{"compound": "SrGe(BO3)2", "space_group": "R-3", "method": "G₀W₀@r2SCAN (with r2SCAN's spin-orbit coupling added)", "calculated least direct gap by G0W0 with spin-orbit coupling [eV]": 8.02, "calculated excess of the least direct gap over the band gap by G0W0 with spin-orbit coupling [eV]": 0.32}
{"compound": "tetragonal NaCaCu2H6", "space_group": "P4/mmm, no. 123", "method": "r2SCAN", "energy of formation [eV/atom]": -0.26}